First-principles data

Within r2SCAN, PbCaNa2O4 (P2/c, no. 13) is found to have a first-stage gravimetric O2 release capacity of 4.5 %. Within r2SCAN, BiNdRa2O6 (R-3m, no. 166) is found to have a first-stage gravimetric O2 release capacity of 1.8 %. FeNa4O5 (I4, no. 79) was studied in r2SCAN+U, where its first-stage gravimetric O2 release capacity equals 7.0 %. Within a search for the first decomposition (r2SCAN), in part estimated by learned potentials, TlLiO2 (I-42d, no. 122) is found to have a first-stage gravimetric O2 release capacity of 3.9 %. Within r2SCAN, CrKRbO4 (P3m1, no. 156) is found to have a first-stage gravimetric O2 release capacity of 2.9 %. CoRa3O5 (P6_3mc, no. 186) was studied in r2SCAN+U, where its first-stage gravimetric O2 release capacity equals 2.0 %. Within r2SCAN, NiLaBaO4 (I4mm, no. 107) is found to have a first-stage gravimetric O2 release capacity of 2.0 %. Within r2SCAN, barium rhodate (P6_3/mmc, no. 194) is found to have a first-stage gravimetric O2 release capacity of 1.4 %. IrLi8O6 (R-3, no. 148) was studied in r2SCAN, where its first-stage gravimetric O2 release capacity equals 9.3 %.